Simulation summary

At the DFT-r2SCAN level, TaTeSe$_{3}$ (space group Ama2) (remark: doubtful: it includes the strain energy of another functional's geometry) shows a formation energy of -0.5 eV per atom.

At the PET-MAD-S 1.6 (machine-learned potential) level, YCu3AsP (space group P-3m1) (2 + 2 superlattice) shows a formation energy of -0.6 eV per atom.

At the DFT-PBEsol level, SrIrO3 (space group Cmcm) (remark: doubtful) shows a formation energy of -1.7 eV per atom.

At the DFT-HSE06 level, 2H delafossite copper(I) gallium oxide shows a formation energy of -1.4 eV per atom.

At the DFT-PBEsol level, WBO$_{4}$ (space group I$\bar{4}$) shows a formation energy of -2.0 eV per atom.

According to LAK, Ti3TlN (space group Pm-3m) (remark: doubtful: it includes the strain energy of another functional's geometry) has a formation energy of -0.6 eV per atom.

According to SevenNet-0 (machine-learned potential), LuLaBaO$_{2}$ (space group P4/mmm) (superlattice period 1 + 1) has a formation energy of -2.3 eV per atom.

At the DFT-PBEsol level, Zn$_{4}$Au$_{6}$NbTa (space group P4/mmm) (superlattice period 1 + 1) shows a formation energy of -0.2 eV per atom.

According to DFT-PBEsol, Nb2MoCu (space group P4/mmm) has a formation energy of 0.0 eV per atom.

At the DFT-PBEsol level, HfZrNi2Cu2Al2 (space group P3m1) (1 + 1 superlattice) shows a formation energy of -0.5 eV per atom.

According to PBEsol+D3, LiNbO3-type zinc metagermanate (remark: doubtful: it includes the strain energy of another functional's geometry) has a formation energy of -1.7 eV per atom.

At the MS2 level, SnIr$_{4}$Zr$_{2}$Si (space group Amm2) (superlattice period 1 + 1) (remark: doubtful: it includes the strain energy of another functional's geometry) shows a formation energy of -0.6 eV per atom.